First-principles data

OH-terminated amorphous SiO<sub>2</sub> (4.1 OH nm⁻²), band of the antisymmetric Si-Cl stretch of Cl bonded to Si (mixed with the skeletal bend at Si bonded to three Cl and O; the lower in wavenumber of 2 such; one mode per cell) at the reacting site after the step O-H* + SiCl4 → O-SiCl3* + HCl, 1.5 nm² surface cell by rev-vdW-DF2 (remark: one small patch, and a learned potential made the glass; the product may have lower forms) -> mean length of the stretching bonds 2.049 Å
additional N atom in a-Ta<sub>4</sub>N<sub>5</sub>, in one cell, at the highest saddle of the easiest endless path, with nearby atoms N 1.39, Ta 2.03, Ta 2.07, Ta 2.41 Å away, without zero-point energy by r²SCAN (remark: not checked against measurements; an unconverged hop may be higher; exchange with the host's own atoms wasn't searched, and may be easier; for H in metallic glasses such barriers are mostly above the measured ones; a learned potential made the glass) -> activation energy of permeation (per atom, from N2 gas) 1.80 eV, activation energy of diffusion 3.68 eV
Si(CH3)(OH)(ads) → SiCH3(ads) + OH(ads) on Mo(110) by rev-vdW-DF2 -> Si-O distance in the transition state (breaking bond) 2.44 Å, magnitude of the transition state's imaginary frequency (rigid slab) 143 cm-1, net Bader charge on the adsorbate in the transition state -0.58 e, zero-point correction to the forward barrier -0.03 eV
chain-C6 adsorbed on Al/Sc-terminated Al3Sc(111), chain-C6: a chain of bare carbon atoms by optB88-vdW//rev-vdW-DF2 (remark: the same calculation in rev-vdW-DF2 missed its lab check) -> formation energy (against CH4(g) and H2(g)) 9.90 eV
gas-phase dissociative ionization e⁻ + Mo(NtBu)H → Mo(NtBu)⁺ + H + 2 e⁻ by ωB97M-V//ωB97X-D3(BJ) (remark: not checked against measurements) -> thermochemical threshold energy at 0 K 9.00 eV
cleavage of the Ta–O bond by HCl in water for the TaO(OH)<sub>2</sub>-OTaO(OH)<sub>2</sub> cluster model of Ta<sub>2</sub>O<sub>5</sub>, via initial addition of the incoming ligand to the metal, 1 M etchant as a preformed complex, 3 added explicit waters by PBE0-D3(BJ)/SMD//B3LYP-D4 (remark: this method missed its lab check; includes the metal's uptake of water; the metal may hold too few waters; forms with a further bridge, which can be much lower, were left out) -> Gibbs energy of the reactant complex relative to the separated reactants (25 °C) -70.2 kJ/mol, Gibbs energy of the first transition state relative to the separated reactants (Ta-Cl forms, 25 °C) -31.0 kJ/mol, Gibbs energy of the intermediate relative to the separated reactants (with the bond whole and a new group other than water on the metal, 25 °C) -59.9 kJ/mol, Gibbs energy of the product complex relative to the separated reactants (25 °C) -48.4 kJ/mol
homogeneous gas reaction SiCl<sub>4</sub> + SiF<sub>2</sub> → SiCl<sub>3</sub>SiClF<sub>2</sub> (bond insertion) by ωB97M-V//ωB97X-D3(BJ) -> reaction enthalpy at 298 K -116.3 kJ/mol, Gibbs energy of reaction at 100 °C and 1 bar -60.0 kJ/mol, Gibbs energy of reaction at 200 °C and 1 bar -44.0 kJ/mol, Gibbs energy of reaction at 300 °C and 1 bar -28.0 kJ/mol, Gibbs energy of reaction at 400 °C and 1 bar -12.0 kJ/mol
amorphous-phase InGaZnO<sub>4</sub>, Ga atom (bonded to 5 O at 1.87 to 2.34 Å), sample 5, generated by quenching, no defect introduced by HSE06 on r²SCAN geometries (remark: such values missed their lab check; a learned potential made the glass) -> quadrupole coupling C_Q of ⁷¹Ga 24.1 MHz